First-principles data

When Mo-site vanadium (next to 8 Al and 4 Cu) in Mo$_{2}$CuAl$_{5}$ (space group #123) (doped with 25% vanadium) is calculated with LDA (VWN) (remark: doubtful), the density of states within about 0.4 eV of the Fermi level is 0.326 states/eV per atom.

We ran PBEsol on HfTaSi (space group #38) (remark: doubtful: the average over energy may be far from the value at the Fermi level itself, and can even change the other way) and found that its density of states within about 0.4 eV of the Fermi level is 0.677 states/eV per atom.

We ran AM05 on a neutral Au vacancy (11-fold site) in Li4Au2SiSn (space group R3m) (32-atom cell) and found that its density of states within about 0.4 eV of the Fermi level is 0.267 states/eV per atom.

We ran vdW-DF-cx on SnGe$_{7}$ (space group #215) and found that its density of states within about 0.4 eV of the Fermi level is 0.053 states/eV per atom.

When HfTi$_{2}$VO$_{8}$ (space group #65) is calculated with LDA (remark: doubtful), the density of states within about 0.4 eV of the Fermi level is 0.292 states/eV per atom and the spin polarisation near the Fermi level is 74.75 %.

We ran GFN1-xTB (tight binding) on NbW$_{3}$S$_{2}$Se$_{6}$ (space group #1) and found that its density of states within about 0.4 eV of the Fermi level is 0.315 states/eV per atom.

When GeCSi6 (space group Cm) is calculated with PBEsol, the density of states within about 0.4 eV of the Fermi level is 0.088 states/eV per atom and the energy of mixing from GeSi3 and CSi3 in the C2/m structure is -0.023 meV/atom.

We ran PBEsol on Co-site Ru in CoCuBC (space group #38) (substituted fraction x = 1/8) and found that its density of states within about 0.4 eV of the Fermi level is 0.543 states/eV per atom.

When NaCl-type LaTe is calculated with PBE, the density of states within about 0.4 eV of the Fermi level is 0.742 states/eV per atom.

When a neutral W vacancy in WMoN2 (space group P63/mmc) (32-atom cell) is calculated with optB88-vdW, the density of states within about 0.4 eV of the Fermi level is 0.367 states/eV per atom.

We ran r2SCAN on Pd-site In (site 4 of 4) in Pd$_{7}$Ga$_{3}$ (space group #12) (doped with 7.14% indium) and found that its density of states within about 0.4 eV of the Fermi level is 0.309 states/eV per atom.

We ran WC on CoNiSi$_{4}$ (space group #12) and found that its density of states within about 0.4 eV of the Fermi level is 0.186 states/eV per atom.

We ran PBE on a neutral Ta vacancy in HfTa2Mo2C5 (space group C2/m) (30-atom cell) and found that its density of states within about 0.4 eV of the Fermi level is 0.370 states/eV per atom.

When Sn-site Sb in Ag$_{3}$Zn$_{3}$CdSn (space group #25) (substituted fraction x = 1/4) is calculated with r2SCAN, the density of states within about 0.4 eV of the Fermi level is 0.287 states/eV per atom.

We ran r2SCAN on Si-site Sb in Be$_{2}$YNbSiGe (space group #156) (doped with 25% antimony) and found that its density of states within about 0.4 eV of the Fermi level is 0.265 states/eV per atom.

We ran PBE on a neutral Ru-on-Ta antisite defect in TiTaRu$_{2}$ (space group #123) (32-atom host supercell) and found that its density of states within about 0.4 eV of the Fermi level is 0.571 states/eV per atom.